First-principles data

r²SCAN+rVV10 shifted to the HSE06 gap gives CsCeTe2 (P6_3/mmc, No. 194) a refractive index n (λ → ∞) of 2.27, a high-frequency dielectric constant of 5.17, a refractive index at 589 nm of 2.42, a birefringence in the long-wavelength limit of 0.092, a 589 nm birefringence of 0.133 and an energy at which direct absorption first reaches 1 per micrometre of 3.38 eV.
r²SCAN+rVV10 shifted to the HSE06 gap predicts that C9H18ClNO2 (P2_1, No. 4) has a refractive index n (λ → ∞) of 1.60, a high-frequency dielectric constant of 2.56, a refractive index at 589 nm of 1.61, a birefringence in the long-wavelength limit of 0.049, a 589 nm birefringence of 0.051 and a constringence of 63.
r²SCAN+rVV10 shifted to the HSE06 gap predicts that 1T-Gd2CCl2 (P-3m1) has a refractive index n (λ → ∞) of 2.63, a high-frequency dielectric constant of 6.91, a refractive index at 589 nm of 2.42, a birefringence in the long-wavelength limit of 0.366, a 589 nm birefringence of 0.249 and an energy at which direct absorption first reaches 1 per micrometre of 1.47 eV.
r²SCAN shifted to the HSE06 gap gives TlGd2CuS4 (Cmcm) a refractive index n (λ → ∞) of 2.58, a high-frequency dielectric constant of 6.66, a refractive index at 589 nm of 2.80, a birefringence in the long-wavelength limit of 0.073, a 589 nm birefringence of 0.090 and an energy at which direct absorption first reaches 1 per micrometre of 2.75 eV.
r²SCAN shifted to the HSE06 gap predicts that Sr4BiPt4O11 (P-1, No. 2) has a refractive index n (λ → ∞) of 2.81, a high-frequency dielectric constant of 7.88, a refractive index at 589 nm of 2.56, a birefringence in the long-wavelength limit of 0.339, a 589 nm birefringence of 0.583 and an energy at which direct absorption first reaches 1 per micrometre of 0.84 eV.
r²SCAN shifted to the HSE06 gap predicts that CaGaO(BO3) (Ccc2) has a refractive index n (λ → ∞) of 1.62, a high-frequency dielectric constant of 2.64, a refractive index at 589 nm of 1.64, a birefringence in the long-wavelength limit of 0.029, a 589 nm birefringence of 0.030 and a constringence of 58.
r²SCAN+U shifted to the HSE06 gap predicts that Cr2(PO4)Br (P21/c) has a refractive index n (λ → ∞) of 1.82, a high-frequency dielectric constant of 3.31, a refractive index at 589 nm of 1.85, a birefringence in the long-wavelength limit of 0.072, a 589 nm birefringence of 0.081 and a constringence of 37.
r²SCAN+rVV10 shifted to the HSE06 gap gives Sr3Pa2MgP6 (C2/m, No. 12) a refractive index n (λ → ∞) of 3.26, a high-frequency dielectric constant of 10.7, a refractive index at 589 nm of 4.09, a birefringence in the long-wavelength limit of 0.281, a 589 nm birefringence of 0.489 and an energy at which direct absorption first reaches 1 per micrometre of 1.64 eV.
r²SCAN shifted to the HSE06 gap predicts that Ba3Bi2F12 (P1, No. 1) has a refractive index n (λ → ∞) of 1.63, a high-frequency dielectric constant of 2.65, a refractive index at 589 nm of 1.65, a birefringence in the long-wavelength limit of 0.025, a 589 nm birefringence of 0.027 and a constringence of 54.
r²SCAN+rVV10 shifted to the HSE06 gap predicts that Cd2As3I (C2/c, No. 15) has a refractive index n (λ → ∞) of 3.14, a high-frequency dielectric constant of 9.84, a refractive index at 589 nm of 3.87, a birefringence in the long-wavelength limit of 0.101, a 589 nm birefringence of 0.486 and an energy at which direct absorption first reaches 1 per micrometre of 1.87 eV.
r²SCAN+rVV10 shifted to the HSE06 gap gives C28H28N2Ni2O14 (P-1, No. 2) a refractive index n (λ → ∞) of 1.76, a high-frequency dielectric constant of 3.11, a refractive index at 589 nm of 1.81, a birefringence in the long-wavelength limit of 0.388, a 589 nm birefringence of 0.443 and a constringence of 21.
r²SCAN+rVV10 shifted to the HSE06 gap gives NbI2F2 (Immm, No. 71) a refractive index n (λ → ∞) of 2.27, a high-frequency dielectric constant of 5.13, a refractive index at 589 nm of 2.45, a birefringence in the long-wavelength limit of 0.631, a 589 nm birefringence of 0.872 and a constringence of 7.4.
r²SCAN+rVV10 shifted to the HSE06 gap predicts that C6H18Cl2N6Pt (P21/c) has a refractive index n (λ → ∞) of 1.73, a high-frequency dielectric constant of 2.99, a refractive index at 589 nm of 1.76, a birefringence in the long-wavelength limit of 0.082, a 589 nm birefringence of 0.088 and a constringence of 39.
r²SCAN+rVV10 shifted to the HSE06 gap gives TcO3F (P21/c) a refractive index n (λ → ∞) of 2.22, a high-frequency dielectric constant of 4.91, a refractive index at 589 nm of 2.32, a birefringence in the long-wavelength limit of 0.338, a 589 nm birefringence of 0.403 and a constringence of 16.
r²SCAN shifted to the HSE06 gap predicts that RbGaCr2O8 (C2/m, No. 12) has a refractive index n (λ → ∞) of 1.97, a high-frequency dielectric constant of 3.88, a refractive index at 589 nm of 2.05, a birefringence in the long-wavelength limit of 0.046, a 589 nm birefringence of 0.047 and a constringence of 16.
r²SCAN+U shifted to the HSE06 gap gives MnCO3 (Pnma, No. 62) a refractive index n (λ → ∞) of 1.74, a high-frequency dielectric constant of 3.02, a refractive index at 589 nm of 1.76, a birefringence in the long-wavelength limit of 0.144, a 589 nm birefringence of 0.154 and a constringence of 46. Measurements on MnCO3 (calcite type, R-3c) find a refractive index of 1.738 (geometric mean of ordinary (twice) and extraordinary indices). Measurements on MnCO3 (rhodochrosite, R-3c) find a size of the birefringence of 0.22 (at 589 nm).
r²SCAN+U shifted to the HSE06 gap predicts that Cs3FeO3 (P21/c) has a refractive index n (λ → ∞) of 1.84, a high-frequency dielectric constant of 3.40, a refractive index at 589 nm of 1.90, a birefringence in the long-wavelength limit of 0.071, a 589 nm birefringence of 0.086 and a constringence of 22.
r²SCAN+U shifted to the HSE06 gap predicts that Mg30ZnCrO32 (P4/mmm, No. 123) has a refractive index n (λ → ∞) of 1.71, a high-frequency dielectric constant of 2.91, a refractive index at 589 nm of 1.73, a birefringence in the long-wavelength limit of 0.015, a 589 nm birefringence of 0.021 and a constringence of 54.
r²SCAN shifted to the HSE06 gap gives Ra2Cu2O3 (C2/m, No. 12) a refractive index n (λ → ∞) of 1.96, a high-frequency dielectric constant of 3.82, a refractive index at 589 nm of 2.02, a birefringence in the long-wavelength limit of 0.024, a 589 nm birefringence of 0.032 and a constringence of 19.
r²SCAN+U shifted to the HSE06 gap gives Cs4MnF6 (R-3c, No. 167) a refractive index n (λ → ∞) of 1.53, a high-frequency dielectric constant of 2.35, a refractive index at 589 nm of 1.54, a birefringence in the long-wavelength limit of 0.000, a 589 nm birefringence of 0.000 and a constringence of 71.
r²SCAN shifted to the HSE06 gap gives Dion–Jacobson layered perovskite RbCa2Ta3O10 a refractive index n (λ → ∞) of 1.94, a high-frequency dielectric constant of 3.75, a refractive index at 589 nm of 1.97, a birefringence in the long-wavelength limit of 0.055, a 589 nm birefringence of 0.054 and a constringence of 35.
r²SCAN shifted to the HSE06 gap predicts that KMgHBr2 (P4/mmm) has a refractive index n (λ → ∞) of 1.79, a high-frequency dielectric constant of 3.19, a refractive index at 589 nm of 1.82, a birefringence in the long-wavelength limit of 0.055, a 589 nm birefringence of 0.055 and a constringence of 31.
r²SCAN+U shifted to the HSE06 gap predicts that Ti2TaO6 (P42nm) has a refractive index n (λ → ∞) of 2.37, a high-frequency dielectric constant of 5.64, a refractive index at 589 nm of 2.58, a birefringence in the long-wavelength limit of 0.289, a 589 nm birefringence of 0.647 and an energy at which direct absorption first reaches 1 per micrometre of 1.88 eV.
r²SCAN+rVV10 shifted to the HSE06 gap predicts that Sr2Ca2SbAsO (I4mm, No. 107) has a refractive index n (λ → ∞) of 2.66, a high-frequency dielectric constant of 7.09, a refractive index at 589 nm of 2.98, a birefringence in the long-wavelength limit of 0.077, a 589 nm birefringence of 0.033 and an energy at which direct absorption first reaches 1 per micrometre of 1.63 eV.